First-principles data

We ran optB88-vdW//rev-vdW-DF2 on SiH₂Cl₂* → SiH₂Cl* + Cl* on Co/Si-terminated CoSi(100) with 1.3 iPr-amd per nm² (1.56 nm² cell, iPr-amd: N,N'-diisopropylacetamidinate) (remark: not checked against measurements; it may split as it lands) and found that its ΔE_rxn (species adsorbed separately) is -0.26 eV.

We ran PBEsol + harmonic transition-state theory on rescaled r²SCAN geometries and vibrations on He interstitial migration in TiAlN₂ (titanium aluminum nitride) (I4₁/amd) (in the fastest direction, along [001]) (remark: not checked against measurements; most of the impurity would be trapped at vacancies, so a measured diffusivity would be lower) and found that its log₁₀ D (D in m²/s) at 100 °C is -10.3, its log₁₀ D (D in m²/s) at 400 °C is -8.6, its log₁₀ D (D in m²/s) at 800 °C is -7.8, its activation energy for diffusion from the Arrhenius slope at 400 °C is 0.28 eV and its log₁₀[D₀/(m² s⁻¹)] at 400 °C is -6.5.

When an O vacancy near the interface of a HfO₂ and SiO₂ bilayer on Si(001), HfO₂ outermost (3.6 Å into the amorphous HfO2 from interface 3, the second interface of SiO2 with HfO2, at a site bonded to 3 Hf) is calculated with DFT (r2SCAN) (remark: one site in one model; shallow levels aren't counted; a lower structure may be missing), the equilibrium charge state at EF = E_VBM of Si is 2 e and the equilibrium defect charge for the Fermi level at EC of Si is 0.00 e.

When a Ga atom (bonded to 4 O at 1.82 to 1.93 Å) in amorphous In-Ga-Zn oxide (In:Ga:Zn = 1:4:1) (defect-free, quenched sample 6) is calculated with r²SCAN with semicore states (remark: such values missed their lab check; a learned potential made the glass; the sign means little, as η is near 1), the ⁷¹Ga quadrupolar coupling constant C_Q is -21.2 MHz.

When a bilayer of α-In2Se3-type Ga2Te3 (fourfold side down) on α-In2Se3-type Ga2Te3 (fourfold side up) midway between AcBbA BaAcB and AcBbA CbBaC stacking (sites lettered from the bottom, anions in capitals) is calculated with optB86b-vdW (remark: not checked against measurements; rough, as the gap is nearly or fully closed; a layer's own planes slip at some shifts, so it may keep its form only by symmetry; sensitive to the choice of valence shells), the energy relative to AcBbA BaAcB stacking is 17.77 meV per unit cell and the interlayer separation measured between the facing planes of atoms is 3.545 Å.

When Cu substituting for Mo at the coincidence interface of tetragonal MoSi2(110) with Si-terminated 3C-SiC(111) (most stable site, one solute atom per 0.71 nm², matched at 4:9 surface cells, rotated by 0.1°, SiC strained by -2% and -2.3%) is calculated with DFT (r2SCAN) (remark: an idealized interface, with no sites tried inside the SiC), the closest Cu-Si separation at the solute atom is 2.39 Å, the closest Cu-Mo separation at the solute atom is 2.95 Å, the Bader charge of solute Cu is -0.16 e and the V_Vor(Cu solute) is 14.6 Å³.

We ran HSE06 ΔSCF on r²SCAN+rVV10 geometries on a surface O atom (bonded to H and 3 Al; donating an H bond to O; 0.1 Å above the adsorbate-free surface's top heavy atom) beside reacted acetic acid (split into C2H3O2 (on Al) and H (on O)) on clean α-Al₂O₃(11̄02) (coverage 0.82 per nm²) (remark: other products may be lower) and found that its O 1s binding energy (referenced to the vacuum level of the adsorbate-free surface, calibrated to one measured line) is 538.05 eV and its ΔBE(O 1s) vs. the substrate peak is 2.14 eV.

When Sn(NMe2)4 adsorbed on hydroxylated monoclinic HfO2(001), with 7.6 bridging OH per nm² (coverage 0.95 per nm², intact) is calculated with r²SCAN+rVV10 (remark: at best metastable, as a reacted form is lower in r2SCAN+rVV10), the surface preparation energy (distortion to the adsorption geometry) is 1.09 eV, the deformation energy of the adsorbate is 1.25 eV, the adsorbate-surface interaction energy E_int at the adsorbed geometry is -4.46 eV and the dispersion component of the adsorption energy from the nonlocal correlation functional is -1.09 eV.

We ran optB88-vdW//rev-vdW-DF2 on *HfNI₂ → *HfNI + *I on the Hf/N-terminated HfN(100) facet (remark: the same calculation in rev-vdW-DF2 missed its lab check) and found that its forward activation barrier from the adsorbed reactant is 0.66 eV.

When an O atom (bonded to 3 In; 3.19 Å from the defect) at interstitial H (charge -1; as H on metal; nearest metals Zn at 1.7 Å, In at 2.0 Å, Ga at 3.0 Å, In at 3.3 Å and Zn at 3.4 Å) in amorphous oxide with a metal composition of In:Ga:Zn = 3:2:1 is calculated with LAK on r²SCAN geometries (remark: such values missed their lab check; a learned potential made the glass; usually not the lowest form at this charge; includes a lasting rearrangement of the glass), the C_Q (e²qQ/h) of ¹⁷O is 5.37 MHz.

When Co on Mg's site in MgO (Fm-3m) (net spin 0 μB at charge +1 and 1 μB at charge 0, in a metastable form at charge 0) is calculated with DD-r²SCAN + one-dimensional multiphonon theory with HSE06 coupling (remark: the spin is unsure; a lower electronic state was found; a real capture probably passes through an excited state; other routes probably dominate; depends on where the coupling is taken; such values missed their lab check badly, and real capture can be far faster), the hole capture cross section by direct multiphonon emission at 300 K for the defect in charge state 0 is 4.9e-22 cm².

We ran r²SCAN+rVV10 on an N atom (in C12H33N4Zr; bonded to H, 2 C and Zr) of reacted Zr(NEtMe)4 (turned into C12H33N4Zr (with H from the slab, on Ga and O)) on amorphous InGaZnO₄ surface with OH at an areal density of 6.9 nm⁻² (coverage 0.43 per nm²) (remark: one small patch, and a learned potential made the glass; the surface is metastable, as it has a lower form; other products may be lower) and found that its d_N-H is 1.02 Å, its shortest N–C bond length is 1.47 Å, its maximum N–C bond length is 1.48 Å, its d_N-Zr is 2.44 Å and its vertical distance above the highest heavy atom of the adsorbate-free surface is 1.1 Å.

We ran ωB97M(2) with measured sublimation enthalpies on the reaction Ni(tmeda)Cl2(g) + 1/2 CH3OH(g) → Ni(s) + tmeda(g) + 1/2 CO(g) + 2 HCl(g) (tmeda: tetramethylethylenediamine) (remark: the same calculation in ωB97M-V missed its lab check) and found that its ΔrH(298 K) is 1.94 eV.

We ran G0W0@ωB97X-D3(BJ)//ωB97X-D3(BJ) on gaseous Nb(NtBu)F2 (name: (tert-butylimido)difluoroniobium) (remark: not checked against measurements) and found that its binding energy of the occupied level numbered 1 from the HOMO, degenerate sets counted once is 8.2 eV, its binding energy of the occupied level numbered 2 from the HOMO, degenerate sets counted once is 9.7 eV, its binding energy of the occupied level numbered 3 from the HOMO, degenerate sets counted once is 10.2 eV, its binding energy of the occupied level numbered 4 from the HOMO, degenerate sets counted once is 12.5 eV, its binding energy of the occupied level numbered 5 from the HOMO, degenerate sets counted once is 12.6 eV and its binding energy of the occupied level numbered 6 from the HOMO, degenerate sets counted once is 13.3 eV.

When Ta self-diffusion along the Σ11 (332)[1-10] symmetric tilt grain boundary in bcc Ta is calculated with RPBE (remark: the same calculation in r2SCAN missed its lab check), the [11̄0] diffusion activation energy, migration plus any defect formation is 2.61 eV, the [113̄] diffusion activation energy, migration plus any defect formation is 2.05 eV and the change in diffusion activation energy from bulk to boundary (direction of lowest activation energy) is -1.53 eV.

We ran DD-PBE0 on HSE06 geometries on C on N's site next to Mg on B's site in h-BN (P63/mmc) (at the measured lattice, charge +1, spin 1/2, about Cs symmetry, nucleus: B with 3 N at 1.44 to 1.45 Å, 1.44 Å from the atom with the most spin, mean of 2 alike) and found that its isotropic ¹¹B hyperfine coupling constant is -8.98 MHz, its axial part b of the boron-11 hyperfine tensor (where A∥ = a + 2b) is 3.55 MHz, its e²qQ/h for ¹¹B is 3.70 MHz and its spin-up minus spin-down electron count in the atom's Voronoi cell is 0.005 electrons.

We ran HSE06 on r²SCAN+rVV10 geometries on polar orthorhombic ZrO₂ (space group 29) with cation-site Ca at 6.25% and compensating O vacancies on 3.12% of the O sublattice ((111) film at 0% biaxial strain, one quasi-random Zr30Ca2O62 cell, lowest unconstrained path found for polarization reversal in 32 formula units) (remark: the polar phase is strongly distorted) and found that its theoretical electronic band gap (at the transition state) is 4.9 eV.

When the complex formed by a substitutional S impurity and an O interstitial in silicon (Si) (net spin 0 μB at charge +2 and 1 μB at charge +1) is calculated with HISS (remark: such values missed their lab check), the FWHM at 0 K of the luminescence from electron capture by a centre of charge +2 is 0.05 eV and the free-to-bound emission linewidth at 0 K (hole capture in charge state +1) is 0.13 eV.

We ran LAK on r²SCAN geometries on the 4H polytype of SiC (P6₃mc) with sulfur substituted for 6.25% of its carbon atoms (3.0×10²¹ dopants per cm³) (periodic array of neutral dopants, site beside 4 Si (hexagonal), at the undoped r2SCAN lattice, site symmetry 3m, no spin-orbit coupling) (remark: not checked against measurements; the structure may be peculiar to so small a cell; another form is close in energy, and other methods may prefer it; the conduction band edge is ill-defined) and found that its doping-induced shift of the lowest level of the split conduction band edge is -2.795 eV, its spectral weight carried by the lowest level arising from the conduction-band-edge splitting is 12 %, its shift with doping of the next-to-lowest level of the split conduction band minimum (CBM) is -0.299 eV, its CB-edge spectral weight in the 2nd-lowest split level is 16 %, its doping-induced shift of the third-lowest CBM sublevel is -0.151 eV and its spectral weight of the third-lowest component of the split conduction band edge is 40 %.

When Mo(NH₃)(PF₃)₃* decomposition to Mo(NH₂)(PF₃)₃* + H* over Mo/N-terminated β-Mo₂N(001) is calculated with RPBE//rev-vdW-DF2 (remark: only an estimate, as no saddle converged), the forward activation barrier from the adsorbed reactant is 0.55 eV.

We ran binary-encounter-Bethe (BEB) theory on G0W0 levels//ωB97X-D3(BJ) on gaseous Sn(NEtMe)2 (name: bis(ethylmethylamido)tin) (remark: not checked against measurements) and found that its total electron-impact ionization cross section at 50 eV is 27.0 Å², its total electron-impact ionization cross section at 70 eV is 28.0 Å², its total electron-impact ionization cross section at 100 eV is 26.9 Å², its total electron-impact ionization cross section at 200 eV is 20.9 Å², its total electron-impact ionization cross section at 500 eV is 12.0 Å² and its total electron-impact ionization cross section at 1000 eV is 7.24 Å².

When the complex formed by Be replacing Si and vanadium replacing Si in 4H-silicon carbide (P6₃mc) (4H polytype, charge 0, spin 1/2, on the hexagonal site of Si and the quasi-cubic site of Si, about C1 symmetry, nucleus: Si with 4 C at 1.86 to 1.90 Å, 1.86 Å from the atom with the most spin, the highest in isotropic coupling's size of 3 such) is calculated with r²SCAN on HSE06 geometries, the spin-up minus spin-down electron count in the atom's Voronoi cell is 0.004 electrons.

When Re on Sn's site in rutile SnO2 (P42/mnm) (charge +2, spin 1/2, about D2h symmetry) is calculated with r²SCAN on HSE06 geometries, the N↑ − N↓ summed over all O atoms is 0.19 electrons, the N↑ − N↓ summed over all Re atoms is 0.74 electrons and the N↑ − N↓ summed over all Sn atoms is 0.07 electrons.

When the wet-chemical oxidation of the Ge-Ge bond in a GeH₂(OH)-GeH₃ cluster representing germanium by aqueous ClO⁻ (3 further explicit waters, etchant at 1 mol/L, multistep oxidation) is calculated with r²SCAN-D4/SMD//B3LYP-D4 (remark: this method missed its lab check; no saddle was found, so a constrained structure stands in for it; in ωB97M-V/SMD it lies below a neighboring minimum, so is no barrier from that side), the G(TS1) − G(separated reactants) for Ge–O formation at 25 °C is 29.5 kJ mol⁻¹.

When Pd diffusion via vacancies in iridium monosilicide (IrSi) (Pnma) (on Ir's site, paired with a vacancy of Ir, axes b < a < c) is calculated with DFT (r2SCAN) (remark: not checked against measurements; an upper bound; activation energies built on it missed their lab check), the migration energy along [010] is 3.13 eV, the upper bound on Em for in-plane migration in (100) is 3.31 eV, the upper bound on the migration barrier for three-dimensional diffusion is 3.32 eV and the highest saddle-point energy for solute jumps, relative to the most stable solute–vacancy pair is 2.99 eV.

When Os replacing Al in aluminum nitride (AlN) (charge -2, spin 3/2, about C3v symmetry, nucleus: Os with 4 N at 2.10 to 2.21 Å, part of the defect and with the most spin) is calculated with r²SCAN on HSE06 geometries (remark: transition-metal guests' couplings missed their lab check; the orbital term is left out, and may be large; the isotropic part lacks core polarization; in a test radical the isotropic part was over 25% off the all-electron value), the ¹⁸⁹Os anisotropic hyperfine parameter b (A∥ = a + 2b) is 7.09 MHz.

When cleavage on the (110) plane of Si2N2O (Cmc21) (sinoite structure, axes c < b < a, cut between atomic planes 1.47 Å apart, with N outermost on both sides) is calculated with DFT (r2SCAN) (remark: on a k-mesh that may miss the band edges), the theoretical band-gap energy at an unrelaxed cleavage opening of 1.4 Å is 2.13 eV, the theoretical band-gap energy at an unrelaxed cleavage opening of 1.9 Å is 1.54 eV, the theoretical band-gap energy at an unrelaxed cleavage opening of 2.6 Å is 1.22 eV and the theoretical band-gap energy at an unrelaxed cleavage opening of 3.6 Å is 1.14 eV.

We ran r²SCAN on r²SCAN+rVV10 geometries on the reaction Si-O + CH3OH → Si-OCH3 + H-O of one molecule with one Si-O bond in amorphous Si-O-C network in which 9% of the atoms are C and none are H (model stoichiometry Si₄₂C₁₀O₆₄) (at one 1.66 Å bond picked as typical, with the attacked Si bonded to 3 O and 1 C, and the leaving O to 2 Si at an angle of 129° to the bond) (remark: barely checked against measurements; the glass is a bond-switching model; probably about 0.2 eV too low, to judge by coupled cluster on molecules) and found that its transition-state energy relative to the gas-phase molecule and pristine glass is 2.11 eV and its activation energy Ea from the lowest-energy pre-reaction state at the bond is 2.38 eV.

When C on Si's site near the interface of nitrided SiO2 on the polar faces of 4H-SiC (0.9 Å into the amorphous SiO2 from interface 2, the C face, (000-1), of 4H-SiC against nitrided SiO2, at a site bonded to 1 C + 3 O) is calculated with hybrid DFT (HSE06) (remark: one site in one model; shallow levels aren't counted; includes a wider rearrangement of the stack), the q (stable for all EF in the 4H-SiC gap) is 0.00 e.

We ran r²SCAN on r²SCAN+rVV10 geometries on a surface Si atom (bonded to Si and 4 Ti, and to Zr of the adsorbate; 0.3 Å below the adsorbate-free surface's top heavy atom) beside intact adsorbed Zr(NMe2)4 on bare C54-TiSi2(001) (coverage 0.64 per nm²) (remark: the thin slab distorts; the surface is metastable, as it has a lower form; a bond of the surface opens) and found that its Q_Bader of Si (ground state) is -0.94 e and its Bader charge on core-ionised Si, counting the hole's positive charge is -1.43 e.

We ran G0W0@ωB97X-D3(BJ)//ωB97X-D3(BJ) on gaseous XeF4 (name: xenon tetrafluoride) and found that its binding energy of the occupied level numbered 1 from the HOMO, degenerate sets counted once is 13.2 eV.

When a Cr atom (in C5CrO5; bonded to 5 C, and to N of the surface) of the adsorbed product of the step Cr(CO)6 → Cr(CO)5* + CO on β-Si3N4(0001) with 6.0 NH2 and 6.0 NH per nm² (coverage 0.67 per nm²) is calculated with r²SCAN+rVV10 (remark: the product may have lower forms), the shortest Cr–C bond length is 1.83 Å, the maximum Cr–C bond length is 1.89 Å, the Cr–N bond length to the surface is 2.23 Å and the vertical distance above the highest heavy atom of the adsorbate-free surface is 2.2 Å.